Simulation summary

Calculations on the reaction Si-Si + HBr → Si-Br + H-Si of one molecule with one Si-Si bond in hydrogenated a-SiC containing 42 atom % H (Si₄₀C₄₄H₆₀ supercell) (average of 3 typical bonds) with r²SCAN on r²SCAN+rVV10 geometries (remark: the same calculation in r2SCAN+rVV10 missed its lab check on reaction energies; the glass is a bond-switching model; many such bonds gave no path) yield a reaction energy (from the free gas and the empty glass, negative if favourable) of 0.85 eV.